Calculated properties

DFT (r2SCAN) gives ZrPd₁₅Bi₄ [P4/mmm, tetragonal] a plasma frequency of 3.11 eV, a rms Fermi velocity of 2.74 ×10⁵ m/s, a resistivity times mean free path of 16.9 ×10⁻¹⁶ Ω m², a lowest plasma frequency of 2.39 eV, a highest plasma frequency of 3.41 eV and a resistivity times mean free path along best axis of 14.1 ×10⁻¹⁶ Ω m². DFT (r2SCAN) predicts that SnIrO₄ [Cmmm, orthorhombic] has a plasma frequency of 0.98 eV, a rms Fermi velocity of 1.88 ×10⁵ m/s, a resistivity times mean free path of 104 ×10⁻¹⁶ Ω m², a lowest plasma frequency of 0.60 eV, a highest plasma frequency of 1.46 eV and a resistivity times mean free path along best axis of 50.9 ×10⁻¹⁶ Ω m². DFT (r2SCAN) gives GdCo₂B₂C [I4/mmm, tetragonal] a plasma frequency of 3.13 eV, a rms Fermi velocity of 3.34 ×10⁵ m/s, a resistivity times mean free path of 17.5 ×10⁻¹⁶ Ω m², a lowest plasma frequency of 2.21 eV, a highest plasma frequency of 3.50 eV and a resistivity times mean free path along best axis of 14.1 ×10⁻¹⁶ Ω m². DFT (r2SCAN) gives LaY2SnN [P4/mmm] a plasma frequency of 4.11 eV, a rms Fermi velocity of 4.84 ×10⁵ m/s, a resistivity times mean free path of 14.4 ×10⁻¹⁶ Ω m², a lowest plasma frequency of 4.00 eV, a highest plasma frequency of 4.16 eV and a resistivity times mean free path along best axis of 13.8 ×10⁻¹⁶ Ω m². DFT (r2SCAN) gives HfZnGa [C2/m, monoclinic] a plasma frequency of 3.91 eV, a rms Fermi velocity of 5.56 ×10⁵ m/s, a resistivity times mean free path of 18.9 ×10⁻¹⁶ Ω m², a lowest plasma frequency of 2.97 eV, a highest plasma frequency of 4.83 eV and a resistivity times mean free path along best axis of 13.2 ×10⁻¹⁶ Ω m². DFT (r2SCAN) predicts that CsGa₇ [R-3m, rhombohedral] has a plasma frequency of 2.55 eV, a rms Fermi velocity of 5.30 ×10⁵ m/s, a resistivity times mean free path of 49.6 ×10⁻¹⁶ Ω m², a lowest plasma frequency of 0.96 eV, a highest plasma frequency of 3.04 eV and a resistivity times mean free path along best axis of 35.9 ×10⁻¹⁶ Ω m². DFT (r2SCAN) predicts that YRhAg₂ [P4/mmm, tetragonal] has a plasma frequency of 2.91 eV, a rms Fermi velocity of 5.06 ×10⁵ m/s, a resistivity times mean free path of 36.5 ×10⁻¹⁶ Ω m², a lowest plasma frequency of 2.86 eV, a highest plasma frequency of 3.00 eV and a resistivity times mean free path along best axis of 35.7 ×10⁻¹⁶ Ω m². DFT (r2SCAN) predicts that Ti₂Zn₃Ga₃ [Pmmm, orthorhombic] has a plasma frequency of 4.78 eV, a rms Fermi velocity of 6.63 ×10⁵ m/s, a resistivity times mean free path of 15.5 ×10⁻¹⁶ Ω m², a lowest plasma frequency of 4.36 eV, a highest plasma frequency of 4.98 eV and a resistivity times mean free path along best axis of 13.7 ×10⁻¹⁶ Ω m². DFT (r2SCAN) gives Mg₆PdIn₃ [P2₁/m, monoclinic] a plasma frequency of 5.62 eV, a rms Fermi velocity of 8.59 ×10⁵ m/s, a resistivity times mean free path of 14.4 ×10⁻¹⁶ Ω m², a lowest plasma frequency of 4.95 eV, a highest plasma frequency of 6.12 eV and a resistivity times mean free path along best axis of 12.4 ×10⁻¹⁶ Ω m². DFT (r2SCAN) predicts that LaAu5Si2 [Immm] has a plasma frequency of 4.75 eV, a rms Fermi velocity of 7.33 ×10⁵ m/s, a resistivity times mean free path of 16.6 ×10⁻¹⁶ Ω m², a lowest plasma frequency of 4.55 eV, a highest plasma frequency of 5.05 eV and a resistivity times mean free path along best axis of 14.9 ×10⁻¹⁶ Ω m². DFT (r2SCAN) predicts that IrCu₃Zn₄ [Pmma, orthorhombic] has a plasma frequency of 5.78 eV, a rms Fermi velocity of 6.97 ×10⁵ m/s, a resistivity times mean free path of 11.3 ×10⁻¹⁶ Ω m², a lowest plasma frequency of 4.63 eV, a highest plasma frequency of 6.44 eV and a resistivity times mean free path along best axis of 9.59 ×10⁻¹⁶ Ω m². DFT (r2SCAN) predicts that CaYRh₂Zn [Imm2, orthorhombic] has a plasma frequency of 4.12 eV, a rms Fermi velocity of 5.43 ×10⁵ m/s, a resistivity times mean free path of 16.4 ×10⁻¹⁶ Ω m², a lowest plasma frequency of 3.73 eV, a highest plasma frequency of 4.59 eV and a resistivity times mean free path along best axis of 12.4 ×10⁻¹⁶ Ω m². DFT (r2SCAN) gives TaPd₆Ag₃ [P2₁/m, monoclinic] a plasma frequency of 3.20 eV, a rms Fermi velocity of 4.03 ×10⁵ m/s, a resistivity times mean free path of 21.3 ×10⁻¹⁶ Ω m², a lowest plasma frequency of 2.71 eV, a highest plasma frequency of 3.45 eV and a resistivity times mean free path along best axis of 17.2 ×10⁻¹⁶ Ω m². r2SCAN+rVV10 gives LaYAu2Bi4 [P4mm] a plasma frequency of 4.37 eV, a rms Fermi velocity of 7.69 ×10⁵ m/s, a resistivity times mean free path of 22.7 ×10⁻¹⁶ Ω m², a lowest plasma frequency of 2.99 eV, a highest plasma frequency of 4.92 eV and a resistivity times mean free path along best axis of 19.3 ×10⁻¹⁶ Ω m². DFT (r2SCAN) predicts that YSc2Zn2 [Cmcm] has a plasma frequency of 2.91 eV, a rms Fermi velocity of 2.71 ×10⁵ m/s, a resistivity times mean free path of 17.2 ×10⁻¹⁶ Ω m², a lowest plasma frequency of 2.22 eV, a highest plasma frequency of 3.49 eV and a resistivity times mean free path along best axis of 13.1 ×10⁻¹⁶ Ω m². r2SCAN+U predicts that Mn₃O₂F₄ [P2₁/c, monoclinic] has a plasma frequency of 0.56 eV, a rms Fermi velocity of 1.69 ×10⁵ m/s, a resistivity times mean free path of 286 ×10⁻¹⁶ Ω m², a lowest plasma frequency of 0.35 eV, a highest plasma frequency of 0.82 eV and a resistivity times mean free path along best axis of 134 ×10⁻¹⁶ Ω m². DFT (r2SCAN) predicts that Ca₂YPt₃ [Cmmm, orthorhombic] has a plasma frequency of 5.30 eV, a rms Fermi velocity of 7.89 ×10⁵ m/s, a resistivity times mean free path of 14.5 ×10⁻¹⁶ Ω m², a lowest plasma frequency of 5.20 eV, a highest plasma frequency of 5.36 eV and a resistivity times mean free path along best axis of 13.8 ×10⁻¹⁶ Ω m². r2SCAN+rVV10 predicts that Y₆GeTe₅ [C2/m, monoclinic] has a plasma frequency of 3.49 eV, a rms Fermi velocity of 5.41 ×10⁵ m/s, a resistivity times mean free path of 22.8 ×10⁻¹⁶ Ω m², a lowest plasma frequency of 3.32 eV, a highest plasma frequency of 3.58 eV and a resistivity times mean free path along best axis of 21.4 ×10⁻¹⁶ Ω m². r2SCAN+rVV10 predicts that Ca₄Au₂Bi₅ [P2/m, monoclinic] has a plasma frequency of 5.19 eV, a rms Fermi velocity of 8.67 ×10⁵ m/s, a resistivity times mean free path of 17.2 ×10⁻¹⁶ Ω m², a lowest plasma frequency of 3.01 eV, a highest plasma frequency of 7.61 eV and a resistivity times mean free path along best axis of 9.31 ×10⁻¹⁶ Ω m². DFT (r2SCAN) predicts that La₃PtCu₃ [Imm2, orthorhombic] has a plasma frequency of 3.32 eV, a rms Fermi velocity of 3.50 ×10⁵ m/s, a resistivity times mean free path of 16.6 ×10⁻¹⁶ Ω m², a lowest plasma frequency of 3.03 eV, a highest plasma frequency of 3.67 eV and a resistivity times mean free path along best axis of 14.3 ×10⁻¹⁶ Ω m². DFT (r2SCAN) gives SrYIn₆ [P4/mmm, tetragonal] a plasma frequency of 5.84 eV, a rms Fermi velocity of 8.44 ×10⁵ m/s, a resistivity times mean free path of 13.0 ×10⁻¹⁶ Ω m², a lowest plasma frequency of 5.74 eV, a highest plasma frequency of 6.04 eV and a resistivity times mean free path along best axis of 12.4 ×10⁻¹⁶ Ω m². DFT (r2SCAN) predicts that RbAg₅F₈ [C2/m, monoclinic] has a plasma frequency of 0.61 eV, a rms Fermi velocity of 0.73 ×10⁵ m/s, a resistivity times mean free path of 117 ×10⁻¹⁶ Ω m², a lowest plasma frequency of 0.10 eV, a highest plasma frequency of 1.01 eV and a resistivity times mean free path along best axis of 43.7 ×10⁻¹⁶ Ω m². DFT (r2SCAN) gives MgZn2Al2 [I4/mmm] a plasma frequency of 7.06 eV, a rms Fermi velocity of 11.8 ×10⁵ m/s, a resistivity times mean free path of 12.3 ×10⁻¹⁶ Ω m², a lowest plasma frequency of 4.32 eV, a highest plasma frequency of 8.09 eV and a resistivity times mean free path along best axis of 9.59 ×10⁻¹⁶ Ω m². DFT (r2SCAN) predicts that Ti₄NbS₈ [R-3m, rhombohedral] has a plasma frequency of 3.02 eV, a rms Fermi velocity of 3.59 ×10⁵ m/s, a resistivity times mean free path of 22.1 ×10⁻¹⁶ Ω m², a lowest plasma frequency of 3.01 eV, a highest plasma frequency of 3.02 eV and a resistivity times mean free path along best axis of 21.2 ×10⁻¹⁶ Ω m².